Simulation summary

Within HSE06 on r²SCAN geometries, a Ga atom (neighbours O at 1.82, 1.82, 1.88 and 1.89 Å; nearest metal Ga at 2.93 Å; 3.99 Å from the defect) at an O vacancy holding one H (charge 0; as H on metal; the missing O was bonded to 1 In, 1 Ga and 1 Zn; nearest metals In at 2.1 Å, Zn at 2.1 Å, Ga at 3.0 Å, Ga at 3.5 Å and Zn at 3.7 Å) in amorphous InGaZnO4 of low density (4.75 g/cm³) (remark: a learned potential made the glass; this form is never the stable one in HSE06) is found to have a net s spin on the atom (in its PAW sphere) of 0.001 electrons, a net p spin on the atom (in its PAW sphere) of 0.001 electrons and a net d spin on the atom (in its PAW sphere) of 0.001 electrons.